Calculated properties

r2SCAN on r2SCAN+rVV10 geometries run on hydroxylated hexagonal La2O3(0001) (10.0 OH/nm²), surface O atom (bonded to 2 La, and to Hf of the adsorbate; 0.2 Å below the adsorbate-free surface's top heavy atom; one of 2 alike) beside the adsorbed product of the step O-H* + O-Hf(NMe2)3* → (O)2Hf(NMe2)2* + HNMe2 (earlier: Hf(NMe2)4 binds at O-H and loses NMe2 as HNMe2), at a coverage of 0.83/nm² (remark: one of several forms of this termination; the surface is metastable, as it has a lower form; the product may have lower forms) finished: Bader charge of O (ground state) = -1.31 e, range of the initial-state O 1s shifts over the like atoms (highest less lowest) = 0.09 eV
r2SCAN+rVV10 run on epitaxial Cu strained to the in-plane lattice of Au(111), θ = 2 ML finished: work function = 4.38 eV, shortest distance from the first layer to substrate Au = 2.64 Å, Bader charge per atom of the first layer = 0.19 e, magnitude of the top layer's Hirshfeld spin moment per atom = 0.00 μB, top layer's d-band centre relative to the Fermi level = -2.17 eV
r2SCAN-D4//ωB97X-D3(BJ) run on O atom elimination from ClCO upon gas-phase electron capture to leave the CCl⁻ anion (remark: not checked against measurements) finished: thermochemical threshold energy at 0 K = 6.04 eV
CCSD(T)//ωB97X-D3(BJ) run on gaseous ZrHCl2, name: dichlorohydridozirconium (remark: not checked against measurements) finished: vertical ionization energy = 8.02 eV, adiabatic ionization energy = 7.65 eV, vertical electron affinity = 1.12 eV
LAK on r2SCAN geometries run on Te-substituted InP (F-43m, 3.12% Te occupancy on the P site, 6.1×10²⁰ cm⁻³), non-SOC calculation, ordered array of charge-neutral dopants, undoped r2SCAN+rVV10 cell parameters (remark: the same calculation in HSE06 missed its lab check; the sampled k-points may miss some valleys) finished: Fermi level above the valence band edge = 2.416 eV, rise of the absorption edge = 0.889 eV, optical effective mass of the electrons = 0.292 m_e, unscreened plasma energy = 1.70 eV
r2SCAN+rVV10 run on single WSe2 sheet on a polar monolayer In2S3 substrate of the α-In2Se3 structure type, cells: 2×2 on √3×√3, twist: 30°, polar layer: strained to match, dipole away from WSe2, sixfold side at the interface (remark: not checked against measurements; rough, as the gap is nearly or fully closed) finished: interlayer binding energy = 15.58 meV/Å², interlayer spacing between the facing atomic planes = 3.420 Å, electron transfer from the polar layer to WSe2 = -6.42 ×10¹² cm⁻²
r2SCAN with spin–orbit coupling + Boltzmann transport with a constant mean free path run on orthorhombic Ca-Ga compound Ca3Ga5 (space group Cmcm, orthorhombic), r2SCAN-relaxed structure, a < b < c (remark: the same calculation in r2SCAN missed its lab check; so anisotropic that a polycrystal's value can lie far from the mean) finished: ordinary weak-field Hall coefficient at 295 K (negative if electron-like) (field along a) = -0.948 ×10⁻¹⁰ m³/C, ordinary weak-field Hall coefficient at 295 K (negative if electron-like) (field along b) = 8.43 ×10⁻¹⁰ m³/C, ordinary weak-field Hall coefficient at 295 K (negative if electron-like) (field along c) = 7.12 ×10⁻¹⁰ m³/C, ordinary weak-field Hall coefficient at 295 K (negative if electron-like) (averaged over directions) = 4.87 ×10⁻¹⁰ m³/C
RPBE on rescaled r2SCAN geometries run on tetragonal Cu-Al compound CuAl2 (space group I4/mcm, tetragonal), free-standing (110) nanofilm (thickness 1.84 nm), 17-layer slab, Al-terminated on both sides, outermost Al–Al interlayer spacing 1.35 Å before relaxation, ordered F adlayer on the top surface at 4.9 atoms/nm² (remark: this method missed its lab check on elements' work functions) finished: work function (mean of the top and bottom faces) = 4.25 eV
HSE06 hybrid DFT run on 4H-SiC (space group P63mc), vacancy of C next to a vacancy of Si, 4H polytype, charge -1, spin 1/2, on the quasi-cubic site of C and the quasi-cubic site of Si, about Cs symmetry, nucleus: Si with 4 C at 1.80 to 1.92 Å, 4.84 Å from the atom with the most spin, mean of 2 alike finished: net spin on the atom (in its Voronoi cell) = 0.005 electrons, net d spin on the atom (in its PAW sphere) = 0.003 electrons
r2SCAN meta-GGA run on a-InGaZnO (In:Ga:Zn = 1:3:2), Ga atom (bonded to 4 O; 2.75 Å from the defect) at interstitial H (charge +1; as a hydroxyl; nearest metals Ga at 2.4 Å, Zn at 2.6 Å, In at 2.6 Å, Ga at 2.7 Å and Zn at 2.9 Å) (remark: such values missed their lab check; a learned potential made the glass) finished: quadrupole coupling C_Q of ⁷¹Ga = 18.6 MHz, field-gradient asymmetry η = 0.17
CCSD(T)//ωB97X-D3(BJ) run on dissociative electron ionisation of an isolated CoBr molecule (products: Co, Br⁺, 2 e⁻) (remark: not checked against measurements; includes a large, rough spin-orbit shift) finished: thermochemical threshold energy at 0 K = 15.18 eV
LC-ωPBE-D3(BJ)/SMD//B3LYP-D4 run on aqueous cleavage of the Ge-O bond of GeH2(GeH3)-OH (a cluster model of germanium) by HF2⁻, 3 added explicit waters, c(etchant) = 1 mol/L, associative path instead of the lowest path located (remark: this method missed its lab check; rough, as a constrained structure stands in for a saddle) finished: Gibbs energy barrier at 25 °C (largest rise from the reactants or any minimum reached first) = 60.5 kJ/mol